Simulation summary

Compound; Space group; Case; Method; Remark; Result
monoclinic InGaZnO4; P2/m; Al substitutional on Zn adjacent to a Zn-site vacancy, an ordered alloy; DFT-r2SCAN; -; "metastable (+/0) CTL above the VBM -0.33 eV; metastable (0/-) CTL above the VBM 0.12 eV"
monoclinic Y2BiGaS6; P21/m; -; r²SCAN+rVV10; -; volume 25.2 A^3/atom
rhombohedral Nb2O3(01-12) slab; R-3; outermost layer NbO (out of NbO2), subsurface O (out of NbO2) and NbO, from the bulk band edges; DFT-r2SCAN; -; conduction band minimum below the vacuum level 3.11 eV
3R-CuAlO2; -; O-site vacancy; r²SCAN with HSE06 band edges; further charges may be stable; "number of singly occupied orbitals in the +2 charge state 0.00; number of singly occupied orbitals in the +1 charge state 1; number of singly occupied orbitals in the 0 charge state 0.00"
monoclinic ZrO2; P21/c; Cl on O's site; PBE0; -; "(+/0) CTL above the VBM 5.26 eV; (0/-) CTL above the VBM 5.52 eV"
cubic Mg3CdTe4; P-43m; N substitutional on Te; r²SCAN+rVV10 with HSE06 band edges; further charges may be stable; emission linewidth at 300 K for electron capture by the 0 charge state 0.36 eV
bismuthinite (Bi2S3); Pnma; Sn substitutional on Bi, site 4c at 0.01 0.25 0.17, in the growth that favours it most; r²SCAN+rVV10 with HSE06 band edges; further charges may be stable; "defect formation energy ΔHD,q (q = +1, EF = EV) -0.30 eV; defect formation energy ΔHD,q (q = 0, EF = EV) 0.72 eV; defect formation energy ΔHD,q (q = -1, EF = EV) 1.68 eV"
monoclinic Ca5(BO3)3F; Cm; O self-interstitial; r²SCAN with HSE06 band edges; -; "number of singly occupied orbitals in the +1 charge state 1; number of singly occupied orbitals in the 0 charge state 0.00; number of singly occupied orbitals in the -2 charge state 0.00"
hexagonal La2O3; P-3m1; Sr substitutional on La adjacent to a Sr substitutional on La; DFT-r2SCAN; -; binding energy for Sr_La′ + Sr_La′ ⇌ (Sr_La–Sr_La)′′ (> 0 is attractive) -0.10 eV
monoclinic K3SmAs2S8(0 1 0) slab; C2/c; outermost layer K2S2 (out of K3S2), subsurface 2 As, from the bulk band edges; DFT-HSE06; 4f levels left out; VBM depth below vacuum 5.21 eV
Sr2GaNbO6; I4/m; F on O's site, site 8h at 0.22 0.28 0; r²SCAN with HSE06 band edges; further charges may be stable; "number of singly occupied orbitals in the +1 charge state 0.00; number of singly occupied orbitals in the 0 charge state 1"
Zr5Al3; I4/mcm; (101) surface, ending in Zr over Al; DFT-r2SCAN; -; perpendicular relaxation of the outermost zirconium atoms away from the slab's central plane -0.31 angstrom